DFT results

Within ωB97X-D3(BJ), the complex of MoH$_4$Cl with AlH$_2$Cl formed when MoH$_3$Cl$_2$ and AlH$_3$ exchange ligands in the gas phase (doublet) is found to have a r(Al–Cl) for the bond made in the reaction of 2.11 Å and a MBO of the Al–Cl bond that forms in the reaction of 1.16.
the reaction Ru(hfac)2(CO)2(g) + CH3CH2OH(g) → Ru(s) + 2 Hhfac(g) + CH3CHO(g) + 2 CO(g) (Hhfac: hexafluoroacetylacetone (enol), hfac: hexafluoroacetylacetonate) was studied in RPBE//rev-vdW-DF2 (remark: this method missed its lab check, putting depositions too far uphill), where its ΔE$_{rxn}$ (electronic) equals 2.14 eV, its Gibbs free energy of reaction at 200 °C and 1 bar partial pressure of each gas equals -0.63 eV, its Gibbs free energy of reaction at 300 °C and 1 bar partial pressure of each gas equals -1.15 eV and its Gibbs free energy of reaction at 400 °C and 1 bar partial pressure of each gas equals -1.66 eV.
Within r2SCAN with half a core hole, an O atom (neighbours Ga at 1.88 Å (which has 4 O), In at 2.01 Å (4 O), Zn at 2.05 Å (4 O)) in a-InGaZnO$_4$ (low density, 5.53 g/cc) (defect-free, quenched sample 7, 1 eV broadening, energy scale calibrated to ZnO's measured peak) (remark: not checked against measurements; a learned potential made the glass) is found to have an O K-edge σ$_{abs}$ at peak 1 of 4 of 0.46 Mb, a maximum cross-section σ$_{max}$ of O K-edge absorption peak 2 of 4 of 0.89 Mb, a σ$_{abs}$ at the 3rd of 4 O K-edge peaks of 1.12 Mb and an O K-edge XAS peak cross-section (peak 4 of 4) of 0.46 Mb.
The Cu_Ni–O_Ni pair (with O off-center) in NiAl [Pm$\bar{3}$m] (CsCl type structure, 108-site supercell, 2.06 Å apart, on lattice sites 2.86 Å apart, sharing 4 host neighbours, O beside 4 Al) was studied in r²SCAN (remark: not checked against measurements; may include binding to the vacancy beside O), where its binding energy of the complex (positive if association is favoured) equals 0.028 eV.
the reaction Al(CH3CH(CH2)CH3)I2* → AlI2* + CH3CH(CH2)CH3* on Al/Cu-terminated η2-CuAl(001) (axes b < c < a) was studied in harmonic transition-state theory on optB88-vdW//rev-vdW-DF2 (remark: the same calculation in rev-vdW-DF2 missed its lab check on barriers), where its lg(k$_{fwd}$/s⁻¹) at 200 °C equals 6.2, its lg(k$_{fwd}$/s⁻¹) at 300 °C equals 7.3, its lg(k$_{fwd}$/s⁻¹) at 400 °C equals 8.0, its lg(k$_{rev}$/s⁻¹) at 300 °C, site-normalised, unit coverages equals 8.7 and its log10 of the reactive sticking coefficient at 300 °C equals 0.0.
Vacancy-mediated migration of gallium in Os [P6$_3$/mmc] (on Os's site, paired with a vacancy of Os) was studied in r²SCAN (remark: not checked against measurements), where its migration energy in the (001) plane equals 3.08 eV, its upper bound on the migration barrier for three-dimensional diffusion equals 3.16 eV, its highest transition-state energy among the impurity hops, referenced to the ground-state impurity–vacancy complex equals 0.58 eV and its binding energy of the solute–vacancy pair (positive values mean binding) equals 0.56 eV.
Cr on Sn's site in rutile SnO2 [P42/mnm] (charge +1, spin 1/2, about D2h symmetry, nucleus: Sn with 6 O at 2.06 to 2.09 Å, 5.87 Å from the atom with the most spin, mean of 4 alike) was studied in HSE (remark: the ground state is unsure; the isotropic part lacks core polarization), where its a$_{iso}$(¹¹⁹Sn) equals -13.6 MHz and its anisotropic ¹¹⁹Sn hyperfine coupling constant b (A∥ = a + 2b) equals -0.32 MHz.
A $\mathrm{S_{O}}$ center in ordered Hf$_{0.5}$Zr$_{0.5}$O$_2$ [Pc] (on the O site with 2 Hf + 2 Zr neighbours at a mean 2.19 Å, net spin 0 μB at charge +4 and 1 μB at charge +3, in a metastable form at charge +3) was studied in r²SCAN (remark: it has rearranged away from the named sites; one charge is never the lowest (negative U); the carrier changes its orbital on the way; one vibration describes it poorly; such barriers missed their lab check, and real ones can be far lower), where its Marcus barrier height for electron trapping at the defect with charge +4 equals 0.02 eV.
Within rev-vdW-DF2//r2SCAN+rVV10, the etch step *TiBr + *Br → TiBr2(g) (the Ti is an adatom, and takes Br from the terrace) on Ti(0001) with 0.8 Br per nm² on its terrace (1.19 nm² cell) (remark: not checked against measurements; its electronic state is in doubt; r2SCAN+rVV10's magnetism here may be an artefact) is found to have an energy of reaction forming the adsorbed product, lowest-energy structure found of -0.02 eV.
A surface Zr atom (bonded to 4 O and 2 F, and to Cl of the adsorbate; 0.9 Å below the adsorbate-free surface's top heavy atom) beside reacted SiMe3Cl (split into C3H9Si (on O) and Cl (on Zr)) on F-terminated monoclinic ZrO$_2$(001) (7.5 bridging F/nm²) (coverage 0.93 per nm²) was studied in r2SCAN ΔSCF on r2SCAN+rVV10 geometries (remark: its lab check passed, but had no case like this; other products may be lower; less sure for a transition metal in a compound), where its Zr 3d5/2 chemical shift referenced to the substrate's own Zr 3d5/2 line equals 0.45 eV, its Zr 3d5/2 XPS shift due to initial-state effects, measured from the substrate's own peak equals 0.33 eV and its final-state relaxation term in BE(Zr 3d5/2) − BE(substrate Zr 3d5/2) equals 0.12 eV.
Within rev-vdW-DF2, an antiparallel bilayer of CdI2-type ZnBr2 on SnSe2 in AbC BaC stacking (sites lettered from the bottom, anions in capitals, strained to a common lattice) (remark: not checked against measurements; sensitive to the choice of valence shells) is found to have a ΔE vs. AbC AcB stacking of 2.33 meV per unit cell and a distance from the top atomic plane of the lower layer to the bottom atomic plane of the upper layer of 3.181 Å.
Within r2SCAN+rVV10, a polar Pca2_1 Hf$_{0.5}$Zr$_{0.5}$O$_2$(001) slab between the Ta faces of two TaN(111) electrodes shorted together (8 cation planes thick, ordered alloy, rock-salt TaN strained to fit the film, abrupt single-domain model, polarization counted from cubic fluorite, with 1/2 O added for each outermost cation at its top interface, at the bottom electrode) (remark: this method missed its lab check; an electrode reconstructed; includes any change in the interface's bonding) is found to have a change in electron barrier height on polarisation reversal (pointing away from the electrode minus towards it) of -0.78 eV and an effective screening length λ$_{eff}$ of -0.056 Å.
Cu_Co at the Σ3 (112)[1$\bar{1}$0] STGB in fluorite-structured CoSi$_2$ (one solute atom per 1.04 nm²) was studied in r²SCAN (remark: not checked against measurements), where its E$_{seg}$ at the most stable segregation site, relative to a substitutional site in bulk CoSi$_2$ (negative if bound) equals -0.20 eV.
Within ωB97M-V/C-PCM//B3LYP-D4, HCl attack on a Sn(OH)-OSnOH cluster representing SnO with Sn–O bond rupture in aqueous medium (3 further explicit waters, etchant at 1 mol/L, its parts already together, a path on which the metal first binds the new group) (remark: this method missed its lab check; rough, as its top isn't a saddle; the metal has fewer neighbors than in many solids, so may react far more easily than its film; the metal may hold too few waters; ωB97M-V's barriers on metals are below measured ones; forms with a further bridge, which can be much lower, were left out) is found to have a Gibbs energy of activation at 25 °C taken as the largest increase from the reactants or any preceding minimum of 15.3 kJ/mol and a per-bond log10 TST rate (rate in s⁻¹) for 1 M preassociated etchant at T = 25 °C of 10.1.
A Hf atom (bonded to 6 O at 1.97 to 2.48 Å and 1 N at 2.54 Å; bonded to the added O; 2.6 Å into the monoclinic HfO2(010) from the electrode's outer plane) at interstitial O (4.1 Å into the monoclinic HfO2(010) from the electrode's outer plane) in a stack of TiN(001)/m-HfO$_2$(010)/TiN(001) stack was studied in LAK ΔSCF on r2SCAN geometries (remark: atoms' shifts narrowly missed their lab check; one small model of the interface; the stack has a lower, rebuilt form; includes a wider rearrangement of the stack; atoms move off their sites; without the defect, a final state screened by an electron from the metal, up to 1 eV under the poorly screened one; a final state screened by an electron from the metal, up to 1 eV under the poorly screened one; the frozen core made Hf's shifts 21% too large in test molecules), where its Hf 4f core-level shift relative to the same atom in the defect-free structure equals 0.60 eV.
Within r2SCAN on HSE06 geometries, the ($\mathrm{Be_{Al}}$–$\mathrm{S_{N}}$) defect complex in wurtzite AlN (charge +1, spin 1/2, about Cs symmetry, nucleus: N with 4 Al at 1.89 Å, 2.89 Å from the atom with the most spin) is found to have a quadrupolar coupling constant C$_Q$ for nitrogen-14 of 0.20 MHz and a spin density integrated over the atom's Voronoi cell of 0.043 electrons.